1. low-density amorphous InGaZnO$_4$ (5.53 g/cm³), O atom (of a hydroxyl; neighbours Ga at 2.03 Å (which has 5 O), In at 2.08 Å (4 O); H at 0.981 Å; 0.98 Å from the defect) at interstitial H (charge +1; as a hydroxyl; nearest metals Ga at 2.4 Å, In at 2.7 Å, Ga at 2.8 Å, Zn at 2.9 Å and In at 3.5 Å): LAK with a full core hole on r²SCAN geometries (remark: such values missed their lab check; a learned potential made the glass) oxygen K-edge absorption threshold shift ΔE relative to the same atom in the absence of the defect 1.86 eV, E$_{centroid}$(with defect) − E$_{centroid}$(without defect) for the same atom's O K-edge absorption 0.99 eV
2. amorphous gallium zinc oxide with an atomic Ga:Zn ratio of 2:1, O atom (of a hydroxyl; neighbours Ga at 1.84 Å (which has 4 O), Zn at 1.89 Å (4 O); H at 0.987 Å; 0.99 Å from the defect) at interstitial H (charge +1; as a hydroxyl; nearest metals Zn at 2.4 Å, Ga at 2.5 Å, Ga at 2.8 Å, Ga at 2.8 Å and Ga at 2.9 Å): r²SCAN with half a core hole (remark: such values missed their lab check; a learned potential made the glass; includes a lasting rearrangement of the glass) oxygen K-edge absorption threshold shift ΔE relative to the same atom in the absence of the defect 1.62 eV, E$_{centroid}$(with defect) − E$_{centroid}$(without defect) for the same atom's O K-edge absorption 1.46 eV
3. amorphous phase of In-Ga-Zn-O with 2:1:3 cation stoichiometry, O atom (neighbours Zn at 1.94 Å (which has 3 O), Zn at 1.97 Å (3 O), Zn at 2.01 Å (4 O), Zn at 2.06 Å (4 O); 3.24 Å from the defect) at an O vacancy (charge 0; the missing O was bonded to 2 In and 2 Zn; nearest metals In at 1.3 Å, Zn at 2.1 Å, In at 2.4 Å, Zn at 3.1 Å and Zn at 3.1 Å): LAK with a full core hole on r²SCAN geometries (remark: such values missed their lab check; a learned potential made the glass) oxygen K-edge absorption threshold shift ΔE relative to the same atom in the absence of the defect -0.23 eV, E$_{centroid}$(with defect) − E$_{centroid}$(without defect) for the same atom's O K-edge absorption 0.13 eV
4. amorphous In-Ga oxide (In:Ga = 2:1), O atom (neighbours Ga at 1.95 Å (which has 4 O), In at 2.23 Å (6 O), In at 2.24 Å (5 O), In at 2.35 Å (6 O); 2.42 Å from the defect) at an O vacancy (charge 0; the missing O was bonded to 2 In and 1 Ga; nearest metals In at 1.9 Å, In at 2.1 Å, Ga at 2.2 Å, In at 3.6 Å and In at 3.6 Å): r²SCAN with a full core hole (remark: such values missed their lab check; a learned potential made the glass; it may ionize in a larger cell) oxygen K-edge absorption threshold shift ΔE relative to the same atom in the absence of the defect -0.50 eV, E$_{centroid}$(with defect) − E$_{centroid}$(without defect) for the same atom's O K-edge absorption -0.20 eV